Computed values

[r2SCAN ΔSCF on r2SCAN+rVV10 geometries] Si(100)-(2×1), with one Cl on each dimer atom, Sn atom (in C4H12N2Sn; bonded to 2 N, and to 2 Cl of the surface) of reacted Sn(NMe2)4 (split into C4H12Cl2N2Sn (with Cl2 from the slab, with no bond to the surface) and 2 × C2H6N (on Si)), coverage 0.85 per nm² (remark: not checked against measurements; other products may be lower; less sure, as electrons probably drifted into a level that the hole pulls down): core-level Sn 3d5/2 binding-energy shift (relative to Sn bonded to 4 N in gaseous Sn(NMe2)4) = 0.72 eV, final-state (screening) part of the Sn 3d5/2 shift (relative to Sn bonded to 4 N in gaseous Sn(NMe2)4) = -1.38 eV
[r2SCAN] alpha-aluminum(III) oxide (R-3c, no. 167), As interstitial, at the energy minimum of the migration path (remark: not checked against measurements): lowest principal value of the elastic dipole (positive if it expands the crystal) (charge -1, Fermi level at the valence band top) = 21.0 eV, middle principal value of the elastic dipole (positive if it expands the crystal) (charge -1, Fermi level at the valence band top) = 52.0 eV, highest principal value of the elastic dipole (positive if it expands the crystal) (charge -1, Fermi level at the valence band top) = 59.7 eV